Computed values

We ran PBEsol on UHf3C4 (P4/nmm) and found that its net moment is 0.0 μB per atom.

We ran r²SCAN on Ir2In2Sn (P63/mmc) and found that its volume is 21 Å³ per atom.

Experiment gives HgCrO4 (monoclinic) a density of 6.06 g/cm³ (298 K). We ran r2SCAN+U on monoclinic HgCrO4 (C2/c) and found that its density is 5.60 g/cm³ and its energy above competing phases is -12 meV/atom.

When cubic Ge15Si2 (F-43m) is calculated with HSE06, the theoretical band gap is 1.5 eV.

When orthorhombic Pt3BiSb2 (Cmcm) is calculated with PBEsol, the shear modulus is 33 GPa and the Young's modulus is 92 GPa.

When monoclinic Fe2Pd5Pt2 (C2/m) is calculated with r²SCAN, the volume is 15 Å³ per atom.

As measured, BaSi2 (orthorhombic BaSi2 type, Pnma) has a density of 3.54 g/cm³. When BaSi2 (P6/mmm) is calculated with r²SCAN, the density is 4.25 g/cm³, the cohesive energy is 4.18 eV/atom and the states at Fermi level is 0.619 per eV per atom.

When trigonal AlGeP (P3m1) is calculated with r²SCAN, the density is 3.38 g/cm³, the energy above competing phases is 63 meV/atom and the cohesive energy is 4.06 eV/atom.

We ran r²SCAN on orthorhombic SnGeO4 (Cmmm) and found that its net moment is 0.0 μB per atom.

When double perovskite Ca2CoTaO6 is calculated with r²SCAN, the net moment is 0.0 μB per atom.

We ran PBEsol on rutile CrO2 (P4_2/mnm) and found that its shear modulus is 120 GPa and its Young's modulus is 313 GPa.

When VNiPt (Imm2) is calculated with r²SCAN, the energy of formation is -0.5 eV per atom.

When tetragonal Mn2WO6 (P4_2/mnm) is calculated with r2SCAN+U, the shear modulus is 81 GPa and the Young's modulus is 212 GPa.

We ran r2SCAN+rVV10 on monoclinic Si2O3S (C2/m) and found that its volume is 21 Å³ per atom.

When tetragonal InGaN2 (P-4m2) is calculated with HSEsol, the volume is 13 Å³ per atom.

We ran r2SCAN+rVV10 on monoclinic Ca2ScSbN4 (P2/c) and found that its bulk modulus is 160 GPa.

When tetragonal Ti13Ta2NbN16 (P4/mmm) is calculated with r²SCAN, the volume is 10 Å³ per atom.

When monoclinic Cu2SiSe3 (Cc) is calculated with the study of doping limits (r2SCAN, against HSE06's band edges), the p-type doping limit above the valence-band top is -0.57 eV and the n-type doping limit below the conduction-band bottom is 0.72 eV.

We ran r²SCAN on trigonal Tm2GaSiSe4 (P-3m1) and found that its bulk modulus is 25 GPa.

When orthorhombic Sc2ZrTaReOs3 (Pmm2) is calculated with r²SCAN, the energy of formation is -0.5 eV per atom.

When tetragonal Ru2O5 (P4_2/mnm) is calculated with r²SCAN, the density is 5.32 g/cm³, the energy above competing phases is 98 meV/atom and the cohesive energy is 4.76 eV/atom.

When monoclinic MgMo2O7 (P2_1/c) is calculated with r²SCAN, the shear modulus is 18 GPa and the Young's modulus is 45 GPa.

When triclinic YIn30MoSe40S8 (P1) is calculated with r2SCAN+rVV10, the energy of formation is -0.7 eV per atom.

When CdSiP2 (I-42d) is calculated with NEVPT2, the energy of Co²⁺'s ⁴T1(F) band is 0.93 eV and the energy of Co²⁺'s ⁴T1(P) band is 2.40 eV.

When Zn5Al8 (I4/m) is calculated with r²SCAN, the bulk modulus is 89 GPa.

We ran r²SCAN on trigonal Lu2Zr11C12 (P-3) and found that its density is 7.18 g/cm³, its energy above competing phases is 23 meV/atom, its cohesive energy is 7.42 eV/atom and its states at Fermi level is 0.15 per eV per atom.

We ran r²SCAN on orthorhombic Zr4Ge2Bi (Cmce) and found that its energy of formation is -0.8 eV per atom.

We ran r²SCAN on orthorhombic Zr2AuN (Cmcm) and found that its net moment is 0.0 μB per atom.

We ran r²SCAN on rhombohedral Nb6Ni16Ge3As4 (R-3m) and found that its bulk modulus is 218 GPa.

We ran HSE06 on cubic LiNbIrAl (F-43m) and found that its theoretical least direct gap is 1.52 eV and its theoretical band gap with spin-orbit coupling is 0.64 eV.

When interstitial H in InAlSi2Se4S2 (I4/mcm) is calculated with the study of a defect (r2SCAN+rVV10, against HSE06's band edges, with one trapped carrier's self-interaction removed), the defect's formation energy in mid-gap, under the growth that favours it is 1.70 eV.

When orthorhombic Ni6Pd5Ge6 (Cmm2) is calculated with r²SCAN, the theoretical band gap is 0.0 eV.